Simulation summary

formula  space group  case  theory  remark  result
Cu  Fm-3m  Ge on Cu's site at the extrinsic stacking fault on (111)  RPBE on r²SCAN geometries  not checked against measurements  segregation energy at the site closest to the fault plane (negative = bound) -0.064 eV
cubic Al1 Ru1  Pm-3m  Si substituting for Al at the unstable stacking fault for [001] slip on the (110) plane  r²SCAN  not checked against measurements; this method probably overstates the magnetism; the straight path's top, though a path that relaxes sideways is lower  segregation energy at the site closest to the fault plane (negative = bound) -0.210 eV
cubic Al  Fm-3m  Mg substituting for Al at the unstable stacking fault for 1/6[11-2] slip on (111)  PBEsol on r²SCAN geometries  not checked against measurements  segregation energy at the site closest to the fault plane (negative = bound) -0.032 eV
cubic Ag  Fm-3m  Mn substituting for Ag at the (111) coherent twin boundary  RPBE on r²SCAN geometries  not checked against measurements  segregation energy at the site closest to the fault plane (negative = bound) 0.002 eV
cubic Al3 Sc1  Pm-3m  Pd_Al at the (111) APB, one half-crystal displaced by 1/2[1-10] relative to the other  r²SCAN (VASP)  not checked against measurements  segregation energy at the site closest to the fault plane (negative = bound) 0.230 eV; minimum segregation energy among sites near the fault, negative if attractive 0.099 eV; change in the fault energy per 1% of sites (of the Al sites, estimated for a dilute random solution) 11.9 mJ/m²
SiC  P63mc  V on Si's site at the stacking fault (4,1) on (0001), 4H polytype, Zhdanov numbers counted towards the Si face, charge +1  HSE06 on r²SCAN geometries (VASP)  not checked against measurements; uncertain by about 0.005 eV from the potential step across the fault  energy change on moving the guest from a bulk cubic site on its lower-energy side of the polar fault to the site nearest the fault plane (negative if bound) 0.077 eV; energy change on moving the guest from a bulk cubic site on its lower-energy side of the polar fault to the lowest-energy site near the fault (negative if bound) 0.000 eV
hexagonal Zr  P6_3/mmc  S substituting for Zr at the I2 intrinsic stacking fault on (0001)  RPBE on r²SCAN geometries  not checked against measurements; the reference site may not be converged; a lower structure may be missing; may be too low, as whole planes slid  segregation energy at the site closest to the fault plane (negative = bound) -0.316 eV; minimum segregation energy among sites near the fault, negative if attractive -0.349 eV
cubic Ru  Fm-3m  V substituting for Ru at the (111) coherent twin boundary  PBEsol on r²SCAN geometries  not checked against measurements; the reference site may not be converged  segregation energy at the site closest to the fault plane (negative = bound) -0.116 eV
cubic Au  Fm-3m  Pt_Au at the (111) intrinsic stacking fault  RPBE on rescaled r²SCAN geometries (VASP)  not checked against measurements  segregation energy at the site closest to the fault plane (negative = bound) 0.050 eV; minimum segregation energy among sites near the fault, negative if attractive 0.003 eV
hexagonal O1 Zn1  P6_3mc  oxygen vacancy at the (0001) I1 stacking fault, q = 0  HSE06 on r²SCAN geometries  not checked against measurements  segregation energy at the site closest to the fault plane (negative = bound) -0.005 eV
substitutional Mo on the Ni site 0.7 Å below the Ni-terminated δ-Ni2Si(100) surface  -  axes chosen so that b < a < c  r²SCAN+rVV10 on rescaled rev-vdW-DF2 geometries  the same calculation in rev-vdW-DF2 missed its lab check on pure metals  E_seg (vs. equivalent site 3.8 Å deep, negative when this site is preferred) 0.44 eV
cubic W  Im-3m  Se substituting for W at the unstable stacking fault for 1/2[1-11] slip on (110)  r²SCAN  not checked against measurements  segregation energy at the site closest to the fault plane (negative = bound) -1.349 eV; change in fault energy per 1% of sites, estimated for a dilute random solid solution -64.0 mJ/m²